Calculated properties

crystal  space group  system  functional  remark  result
Pt(111) with a terrace Cl density of 3.7 per nm²  -  etch step *PtCl2 + *Cl → PtCl3(g) (the Pt is an adatom, and takes Cl from the terrace), 1.07 nm² cell  r2SCAN+rVV10  its electronic state is in doubt  Pt-Cl separation at the saddle point (bond formed in the reaction) 2.52 Å; r(Pt-Cl) at the TS, bond broken 2.81 Å; lower-bound estimate of the imaginary harmonic frequency at the transition state 119 cm^-1
aqueous conversion of [In(C8H5O4)(OH)(H2O)4]⁺ (octahedral, singlet, ligand bound by 1 carboxyl O, protonated at carboxyl O) to [In(C8H4O4)(H2O)5]⁺ (capped trigonal prismatic, singlet, ligand bound by 2 carboxyl O)  -  balanced by liquid water; ligand, in any protonation state: phthalate  ωB97M-V/SMD//B3LYP-D4 with 12 explicit outer waters and a learned potential's vibrations  not checked against measurements; unsure by about 10 kJ/mol  standard Gibbs free energy change at 25 °C 37.0 kJ/mol
elemental ruthenium  P63/mmc, No. 194  free-standing (0001) nanofilm (thickness 1.71 nm), 8 atomic layers, 300 K, current along [1-100]  RPBE on rescaled r2SCAN geometries  not checked against measurements  ballistic conductance per unit width at E − EF = -0.2 eV 33.8 G₀/nm; ballistic conductance per unit width at E − EF = -0.1 eV 33.4 G₀/nm; ballistic conductance per unit width at E − EF = +0.1 eV 33.0 G₀/nm; ballistic conductance per unit width at E − EF = +0.2 eV 34.4 G₀/nm
F_O in a-Ga2O3  -  at an O site originally bonded to Ga at 1.90 Å, Ga at 1.90 Å, Ga at 1.98 Å, Fermi level at the conduction band minimum, against ½F2 and ½O2  DD-PBE0  a learned potential made the glass; not checked against measurements; one site in one model  formation energy at charge +1 0.88 eV; formation energy at charge -1 -0.19 eV
InGaZnO4  P2/m  vacancy of Ga, Ga and Zn ordered in rows, charge 0, spin 1/2, about C1 symmetry, nucleus: O with 1 O at 1.32 Å and 1 In at 2.34 Å, part of the defect and with the most spin  HSE06  the state is in doubt  isotropic ¹⁷O hyperfine constant A_iso -51.5 MHz; axial component of the ¹⁷O hyperfine tensor, (A∥ − A_iso)/2 -90.3 MHz; e²qQ/h for ¹⁷O 17.4 MHz; electric field gradient asymmetry parameter 0.69; ∫(ρ↑ − ρ↓) dV over the atom's Voronoi cell 0.524 electrons; Ns↑ − Ns↓ in the atom's PAW sphere 0.010 electrons
rutile TiO2 with 2 Lu for Ti and 1 O vacancy in 12 formula units  -  lowest arrangement found, stress-free, space group Pm, the ideal rutile cell's axes a ≤ b  r2SCAN+rVV10  not checked against measurements; the rutile cell can't hold a distortion that may lower it; undoped rutile TiO2 comes out much too soft; includes local shifts around the defects  mean Ti polar displacement along the a axis 0.040 Å; b component of the average Ti polar displacement 0.040 Å; c component of the average Ti polar displacement 0.017 Å
amorphous In-Ga-Zn-O (In:Ga:Zn = 5:1:6)  -  Zn atom (neighbours O at 1.85, 1.96, 1.98 and 2.33 Å; nearest metal In at 2.70 Å; 2.7 Å from the defect) at an O vacancy (charge +2; the missing O was bonded to 3 In and 1 Zn; nearest metals In at 2.4 Å, In at 2.5 Å, Zn at 2.7 Å, In at 2.9 Å and Zn at 3.1 Å)  HSE06 ΔSCF on r2SCAN geometries  not checked against measurements; a learned potential made the glass; without the cell's charged background, about 0.2 eV higher per unit of positive charge  core-electron binding energy shift ΔCEBE of Zn 2p from the Zn mean in the defect-free film 0.69 eV
solid Zr(C13H14Si)(NMe2)2 (C13H14Si has SMILES c1c[cH-]c([Si]2(c3cc[cH-]c3)CCC2)c1)  -  molecular crystal, space group P-1, 2 formula units per primitive cell  rev-vdW-DF2  -  volumetric mass density 1.480 g/cm³
amorphous In-Ga-Zn-O (In:Ga:Zn = 2:1:1)  -  O atom (neighbours Ga at 1.86 Å (which has 4 O), Ga at 1.90 Å (4 O), In at 2.26 Å (6 O); 2.5 Å from the defect) at interstitial H (charge -1; as H on metal; nearest metals Ga at 1.7 Å, Ga at 1.7 Å, Ga at 2.8 Å, Ga at 3.1 Å and Zn at 3.3 Å)  LAK on r2SCAN geometries  such values missed their lab check; a learned potential made the glass; usually not the lowest form at this charge  ¹⁷O quadrupolar coupling constant C_Q 4.40 MHz; quadrupolar asymmetry parameter ηQ 0.32
transfer of one H atom from adsorbed cyclo[CH2CH2CH2CH2CH2CH] to the surface, giving cyclo[CH2CH2CH2CH2CHCH]*, on the silicon-terminated (110) facet of Mo3Si  -  -  harmonic transition-state theory on RPBE//rev-vdW-DF2  -  log10(kf/s⁻¹) at 200 °C 2.0; log10(kf/s⁻¹) at 300 °C 4.0; log10(kf/s⁻¹) at 400 °C 5.4; log10 of the reverse reaction rate per site in s⁻¹ at unit coverages and 300 °C 9.3
aqueous Si–N bond cleavage in SiH(OH)2-NHSiH3 (Si3N4 cluster model) by H2O with the assistance of H3PO4  -  3 further explicit waters, etchant at 1 mol/L, associative path  ωB97M-V/C-PCM//B3LYP-D4  this method missed its lab check; the change with temperature is unreliable; ωB97M-V's Si-N barriers are far below those from measured etch rates  log10 of the reaction rate per bond in 1/s from the Eyring equation at 80 °C with 1 M etchant 4.3; log10 of the reaction rate per bond in 1/s from the Eyring equation at 160 °C with 1 M etchant 3.9
C migration along the Σ5 (210)[001] symmetric tilt grain boundary in fcc Rh  -  -  RPBE  the same calculation in r2SCAN missed its lab check  Em of interstitial C along [001] 1.08 eV; Em of interstitial C along [1-20] 1.35 eV